Within r2SCAN meta-GGA, Al in place of Si at the interface of NiSi2(110) on Si(110) (1.59×10¹⁴ per cm²) (remark: the reference site may not be converged; an idealized interface; this method failed its lab check) is found to have a segregation energy (from the interior of Si) of -1.87 eV, a segregation energy (from the interior of NiSi2) of 0.05 eV and a partition energy (inside NiSi2 less inside Si) of -1.92 eV.
the junction between Zn0.875Cd0.125S0.625Te0.375 and Hg0.25Zn0.75S0.625Se0.375 on GaAs(001) was studied in HSE06 + spin-orbit coupling, where its electron barrier from the first layer into the second equals -0.565 eV, its hole barrier from the first layer into the second equals 0.538 eV, its calculated first layer's gap equals 1.869 eV and its calculated second layer's gap equals 1.842 eV.
Within r²SCAN+rVV10, tetragonal Ba2OTe(001) covered by SiC(100) [F-43m] is found to have a work of separation of 1.05 J/m², a shortest distance across of 2.55 Å and an interface dipole of 2.28 eV.
the interface between Pd3P and 3C-SiC(001) was studied in r²SCAN with HSE06 band edges (remark: this method failed its lab check), where its electron barrier equals 0.65 eV and its hole barrier equals 1.58 eV.
cubic ZnS(110) covered by tetragonal CuGaSe2(110) was studied in HSE06 hybrid DFT, where its valence offset (film less substrate) equals 1.33 eV.
VB2 on β-Ga2O3(-201) was studied in r2SCAN meta-GGA, where its interface energy equals 0.08 J/m².
Within r2SCAN meta-GGA, Ru3In on amorphous SiO2 (remark: a learned potential made the glass) is found to have an effective work function of 4.188 eV, a work function of the parted electrode of 4.287 eV and a unrelaxed work of separation of 0.341 J/m².
Within r²SCAN+rVV10 with HSE06 band edges, cubic C(111) contacted by rhombohedral Bi(0001) (remark: this method failed a lab check: a barrier's change between two metals on one substrate) is found to have an electron barrier of 4.18 eV and a hole barrier of 1.13 eV.
tetragonal ZnF2(100) covered by trigonal AgScSe2(10-12) was studied in r²SCAN+rVV10 with HSE06 band edges, where its valence offset (film less substrate) equals 4.35 eV and its conduction offset (film less substrate) equals -0.45 eV.
Within r²SCAN+rVV10, Cu(111) on Pt2Si(101) is found to have a work of separation of 2.93 J/m², a work of adhesion (at most twice the metal's surface energy) of 2.93 J/m², a contact angle of 55 degrees and a spacing of 2.07 Å.
Ag(111) on MgCO3(10−14) (calcite structure) was studied in r²SCAN+rVV10, where its spacing equals 2.65 Å.
Within r²SCAN+rVV10, tetragonal InGaP2(112) [zincblende (110)] covered by tetragonal InGaAs2(100) [zincblende (110)], fit 4 is found to have a work of separation of 1.69 J/m², a shortest distance across of 2.36 Å and an interface dipole of 0.09 eV.
a GaN channel with a ZnxSr1−xO (x = 0.9) dielectric was studied in dielectric-dependent PBE0 (remark: a learned potential made the glass), where its calculated insulator gap equals 3.218 eV.
Within r²SCAN+rVV10, rhombohedral CaPdF6(01-12) covered by orthorhombic V3B4(001) is found to have a shortest distance across of 1.84 Å and an interface dipole of -2.46 eV.
F-43m GaP(111)A on F-43m GaAs(111)B, fit 4 was studied in r²SCAN+rVV10, where its work of separation equals 2.66 J/m², its shortest distance across equals 2.39 Å and its interface dipole equals -0.34 eV.
the junction between InP1−xSbx (x = 0.0625) and AlP1−xSbx (x = 0.6875) on InP0.9375Sb0.0625(110) was studied in HSE06 + spin-orbit coupling, where its electron barrier from the first layer into the second equals 0.599 eV, its hole barrier from the first layer into the second equals -0.362 eV, its calculated first layer's gap equals 1.106 eV and its calculated second layer's gap equals 1.343 eV.
P4/nmm LaOCl(001) on Fm-3m Ag(100) was studied in r²SCAN+rVV10 (remark: an idealized interface; this method failed its lab check), where its inverse interface capacitance with frozen ions equals 1.5 m²/F and its added equivalent oxide thickness with frozen ions equals 0.5 Å.
Within r²SCAN+rVV10, P31c Si3N4(10-10) on Im-3m Mo(110) (remark: this method missed its lab check) is found to have an electronic permittivity of the film along the normal of 4.07.
Within r²SCAN+rVV10, I4/mmm WSi2(101) on I4/mmm Ba2ZrO4(001) (remark: this method failed a lab check: work of separation) is found to have a work of separation of 1.35 J/m².
the interface between NbS and 6H-SiC(000-1) was studied in r²SCAN with HSE06 band edges (remark: this method failed its lab check), where its electron barrier equals 1.46 eV and its hole barrier equals 1.45 eV.
Within r²SCAN+rVV10, SnSe2 monolayer contacted by Mo(110) (remark: the sheet didn't stay whole) is found to have a unrelaxed work of separation of 6.199 J/m², a spacing of 1.948 Å, a work function of the contact of 4.681 eV and a change of vacuum level on adding the sheet of 0.831 eV.
trigonal Nd2O2Se(01-11) covered by orthorhombic AlGaN2(010) [wurtzite (10-10)] was studied in r²SCAN+rVV10, where its work of separation equals 1.02 J/m², its shortest distance across equals 1.87 Å and its interface dipole equals 0.34 eV.
Pmmn Cu3Sn(100) on Fddd RuAl2(001) was studied in r²SCAN+rVV10 (remark: this method failed a lab check: work of separation), where its work of separation equals 2.91 J/m².
Within r²SCAN+rVV10, I-42d MgGeAs2(101) on R-3 MgPdF6(11-20) is found to have a work of separation of 2.94 J/m², a shortest distance across of 1.89 Å and an interface dipole of -3.32 eV.
Within r²SCAN+rVV10, Co(0001) on CaTiO3(001) (orthorhombic perovskite structure) (remark: this method failed a lab check: a work of adhesion's change between two substrates) is found to have a work of separation of 1.33 J/m², a work of adhesion (at most twice the metal's surface energy) of 1.33 J/m² and a contact angle of 119 degrees.
Within r²SCAN+rVV10, Pm-3n Nb3Pt(110) on F-43m CdTe(110) (remark: this method failed a lab check: work of separation) is found to have a work of separation of 2.09 J/m².
Within r²SCAN+rVV10, hexagonal Ti(0001) covered by cubic BaF2(111) (remark: this method missed its lab check) is found to have an electronic permittivity of the film along the normal of 2.30.
Within r²SCAN+rVV10, CuAu(101) on CoSi2(110) is found to have a work of separation of 2.80 J/m², a work of adhesion (at most twice the metal's surface energy) of 2.80 J/m², a contact angle of 7 degrees and a spacing of 2.09 Å.
hexagonal WS2(0001) covered by tetragonal Ba4Sb2O(001) was studied in r²SCAN+rVV10, where its work of separation equals 0.46 J/m², its shortest distance across equals 3.29 Å and its interface dipole equals -0.99 eV.
orthorhombic InGaN2(010) [wurtzite (10-10)] covered by tetragonal NbPd3(112) was studied in r²SCAN+rVV10, where its shortest distance across equals 1.99 Å and its interface dipole equals 0.92 eV.
P63/mmc PtSn(10-10) on P63/mmc GaSe(0001) was studied in r²SCAN+rVV10 with HSE06 band edges (remark: this method failed a lab check: a barrier's change between two metals on one substrate), where its electron barrier equals 0.60 eV and its hole barrier equals 1.20 eV.
the interface between BeCu and 6H-SiC(000-1) was studied in r²SCAN with HSE06 band edges (remark: this method failed its lab check), where its electron barrier equals 1.76 eV and its hole barrier equals 1.14 eV.